Simulation summary

compound & space group & case & method & remark & substitution energy [eV] \\
\hline
orthorhombic silver tetrathioarsenate & No. 31 & vanadium-for-Ag substitution (site 2 of 2), 1 in 12 & r²SCAN+rVV10 & doubtful: it includes the strain energy of another functional's geometry & -1.59 \\
tetragonal MgZr$_{2}$Ir$_{3}$ & No. 123 & Ni-for-Ir substitution (next to 6 Ir, 4 Mg and 4 Zr), 1 in 12 & r2SCAN meta-GGA & - & 1.09 \\
orthorhombic Ag$_{2}$HgGeS$_{2}$Se$_{2}$ & No. 42 & Bi-for-Se substitution, 1 in 8 & r²SCAN+SOC & doubtful: it includes the strain energy of another functional's geometry & 1.37 \\
cubic palladium diselenide & - & C-for-Se substitution, 1 in 16 & r2SCAN meta-GGA & - & 3.45 \\
Cd5HgSe6 & R3 & Sb substituting for Se (site 3 of 4), 1 in 12 & DFT (PBEsol) & - & 2.16 \\
Hf8C3N4 & C2/m & Si substituting for C (site 1 of 2), 1 in 6 & r2SCAN meta-GGA & doubtful & 4.10 \\
stannite Cu2ZnGeSe4 & I-42m & Sn substituting for Cu, 1 in 8 & DFT (PBEsol) & - & 1.60 \\
ThCoSb & F-43m & Rh substituting for Co, 1 in 8 & r2SCAN meta-GGA & - & -1.34 \\
HfNi2B2 & I4/mmm & Ti substituting for Hf, 1 in 5 & r2SCAN meta-GGA & - & 0.38 \\
tetragonal Sc$_{3}$VRu$_{4}$ & No. 123 & Zr-for-Sc substitution (14-fold site), 1 in 12 & r2SCAN meta-GGA & - & -0.30 \\
NbWSi2C4 & P3m1 & B substituting for C (next to 1 Si and 3 W), 1 in 16 & PET-OMat-S (machine-learned potential) & - & 0.71 \\
CuAu-I-type PtMn & - & vanadium-for-Pt substitution, 1 in 16 & DFT (PBEsol) & - & 1.21 \\